| Crystal | Symmetry | Theory | Result |
|---|---|---|---|
| orthorhombic TiNiRuIr | Pmmm, orthorhombic | r2SCAN | DOS(E_F) 0.79 per eV per atom |
| Na3Yb2CrO6 | C2/m | HSE06 | theoretical VBM–CBM gap 4.5 eV |
| ScPt2Cu | I4/mmm | r2SCAN | bare intraband plasma frequency ħω_p 5.19 eV; smallest principal Drude plasma energy ħω_p 4.96 eV; first (lowest) plasmon energy 11.03 eV; total solar absorptance of an opaque surface 43 %; fraction of daylight transmitted by a 10-nm-thick film 18 %; spectral extent of optical hyperbolicity 0.00 eV |
| Mg3NpZr2N6 | C2/m | r2SCAN | NN Zr–N separation 2.22 Å; NN Mg–N separation 2.23 Å; NN Np–N separation 2.31 Å |